Simulation summary

HCHO/hydroxylated anatase TiO2(001), terminal OH density 4.7 nm⁻², associative (non-dissociative) adsorption at 0.78 nm⁻² by rev-vdW-DF2//r²SCAN+rVV10 (remark: not checked against measurements; the real surface's reconstruction is left out; at best metastable, as a reacted form is lower in r2SCAN+rVV10) -> E_ads (negative for stable adsorption) -0.53 eV
F2 adsorbed on dried amorphous SiO2, with strained, exposed Si and 1.4 free OH per nm², coverage 0.69 per nm², intact by ωB97M-V//r²SCAN+rVV10 (remark: the same calculation in r2SCAN+rVV10 missed its lab check; one small patch, and a learned potential made the glass; the surface is metastable, as it has a lower form; at best metastable, as a reacted form is lower in r2SCAN+rVV10) -> E_ads (negative for stable adsorption) -0.22 eV
SiMe3(NMe2) adsorbed on aminated monoclinic HfO2(001), with 3.8 bridging NH2 and 3.8 bridging OH per nm², associative (non-dissociative) adsorption at 0.95 nm⁻² by RPA+rSE@PBEsol//r²SCAN+rVV10 (remark: not checked against measurements; the surface is metastable, as it has a lower form) -> E_ads (negative for stable adsorption) -0.66 eV
IrF3* on Ir(211) by RPBE//rev-vdW-DF2 (remark: the same calculation in rev-vdW-DF2 missed its lab check; some starts fell apart, so it may be short-lived) -> adsorption energy (negative values indicate binding) -3.16 eV, formation energy referenced to solid Ir and gas-phase HF and H2 1.76 eV
BF3 on 2×1-reconstructed Si0.5Ge0.5(100) with both atoms of each dimer capped by one Cl, associative (non-dissociative) adsorption at 0.82 nm⁻² by r²SCAN+rVV10 (remark: not checked against measurements; one random arrangement of the alloy) -> E_ads (negative for stable adsorption) -0.21 eV
Ni(iPr-dad)2 adsorbed on Al/Ni-terminated NiAl(110) precovered with 12.2 Al per nm², 1.64 nm² cell, iPr-dad: 1,4-diisopropyl-1,4-diazabutadiene by optB88-vdW//rev-vdW-DF2 (remark: the same calculation in rev-vdW-DF2 missed its lab check on clean surfaces) -> adsorption energy (negative values indicate binding) -1.37 eV
C2H4 adsorbed on H-terminated Si(110), with one H on each top Si atom, associative (non-dissociative) adsorption at 0.80 nm⁻² by HSE06-D3//r²SCAN+rVV10 (remark: not checked against measurements; at best metastable, as a reacted form is lower in r2SCAN+rVV10) -> E_ads (negative for stable adsorption) -0.20 eV
MoOI2 adsorbed on the Mo(110) surface precovered with 10.7 × 10^14 O atoms/cm², simulation cell of 1.12 nm² in the surface plane by rev-vdW-DF2 (remark: this method missed its lab check on clean surfaces; the layer rearranges into a higher form than its reference, and a lower one may exist; an adsorbed state may be short-lived; the layer has a lower arrangement that the search missed) -> adsorption energy (negative values indicate binding) -3.92 eV, weakening of adsorption relative to the clean surface (positive if weaker) 2.32 eV
NF3 adsorbed on bare Co(0001), coverage 1.19 per nm², intact by r²SCAN+rVV10 (remark: this method missed its lab check; at best metastable, as a reacted form is lower in r2SCAN+rVV10) -> E_ads (negative for stable adsorption) -0.41 eV
CH3CH(CH3)NCH2 on the mixed aluminum/cobalt-terminated CoAl (110) surface by r²SCAN+rVV10//rev-vdW-DF2 (remark: the same calculation in rev-vdW-DF2 missed its lab check; the slab's lower magnetic state isn't used) -> adsorption energy (negative values indicate binding) -2.46 eV, E_form (ref. CH4(g), NH3(g), H2(g)) 2.25 eV
AlMe2Cl adsorbed on diamond(111), with one H on each top C atom, associative (non-dissociative) adsorption at 1.14 nm⁻² by ωB97M-V//r²SCAN+rVV10 (remark: not checked against measurements; counts from the monomer, though the vapour can be largely dimers) -> E_ads (negative for stable adsorption) -0.53 eV
adsorbed H2 on the Mo–Si-terminated t-MoSi2(110) surface (t = tetragonal) by r²SCAN+rVV10//rev-vdW-DF2 (remark: the same calculation in rev-vdW-DF2 missed its lab check) -> adsorption energy (negative values indicate binding) -0.69 eV
O3 adsorbed on the clean Pt(111) surface, associative (non-dissociative) adsorption at 0.94 nm⁻² by vdW-DF2 (remark: the same calculation in r2SCAN+rVV10 missed its lab check; at best metastable, as a reacted form is lower in r2SCAN+rVV10) -> E_ads (negative for stable adsorption) -1.82 eV
CH4 adsorbate on 4H-SiC(0001) with a complete Si–H termination layer, associative (non-dissociative) adsorption at 1.02 nm⁻² by r²SCAN+rVV10 (remark: not checked against measurements) -> E_ads (negative for stable adsorption) -0.09 eV
hexafluorobutadiene adsorbed on bare AlN(10-10), associative (non-dissociative) adsorption at 1.08 nm⁻² by ωB97M-V//r²SCAN+rVV10 (remark: not checked against measurements; at best metastable, as a reacted form is lower in r2SCAN+rVV10) -> E_ads (negative for stable adsorption) -3.14 eV
BCl3 on mono-H-terminated Ge(100)-(2×1), both dimer atoms carrying one H each, associative (non-dissociative) adsorption at 0.78 nm⁻² by ωB97M-V//r²SCAN+rVV10 (remark: not checked against measurements) -> E_ads (negative for stable adsorption) -0.24 eV
HfCp2Me2 adsorbed on β-Si3N4(0001) with 6.0 F and 6.0 NH per nm², associative (non-dissociative) adsorption at 0.67 nm⁻² by ωB97M-V//r²SCAN+rVV10 (remark: not checked against measurements; at best metastable, as a reacted form is lower in r2SCAN+rVV10) -> E_ads (negative for stable adsorption) -0.67 eV
HF adsorbed on Si-terminated IrSi(011) (axes b < a < c) by RPBE//rev-vdW-DF2 (remark: the same calculation in rev-vdW-DF2 missed its lab check) -> adsorption energy (negative values indicate binding) -0.13 eV
octafluorocyclobutane adsorbed on fluorinated α-Al2O3(0001), with 15.3 bridging F per nm², associative (non-dissociative) adsorption at 0.73 nm⁻² by r²SCAN+rVV10 (remark: not checked against measurements) -> E_ads (negative for stable adsorption) -0.33 eV
SiH(NMe2)3 adsorbed on bare monoclinic ZrO2(-111), coverage 0.75 per nm², intact by rev-vdW-DF2//r²SCAN+rVV10 (remark: not checked against measurements) -> E_ads (negative for stable adsorption) -1.47 eV
Pt(MeCp)Me3 adsorbed on a free monolayer of MoS2, associative (non-dissociative) adsorption at 0.72 nm⁻² by ωB97M-V//r²SCAN+rVV10 (remark: not checked against measurements) -> E_ads (negative for stable adsorption) -0.70 eV
TaCl4 on Si-terminated TaSi2(10-12) by r²SCAN+rVV10//rev-vdW-DF2 (remark: the same calculation in rev-vdW-DF2 missed its lab check; some starts fell apart, so it may be short-lived) -> adsorption energy (negative values indicate binding) -2.52 eV, formation energy referenced to solid Ta and gas-phase HCl and H2 -5.07 eV
Cl adatom on Rh(211) precovered with 3.7 Cl atoms per nm², simulation cell of 1.07 nm² in the surface plane by r²SCAN+rVV10//rev-vdW-DF2 (remark: the same calculation in rev-vdW-DF2 missed its lab check on clean surfaces; the slab's lower magnetic state isn't used) -> adsorption energy (negative values indicate binding) -3.51 eV, weakening of adsorption relative to the clean surface (positive if weaker) 0.53 eV
CH2NH adsorbed on Si-terminated NbSi2(10-12) by optB88-vdW//rev-vdW-DF2 (remark: the same calculation in rev-vdW-DF2 missed its lab check) -> adsorption energy (negative values indicate binding) -1.87 eV, E_form (ref. CH4(g), NH3(g), H2(g)) 0.47 eV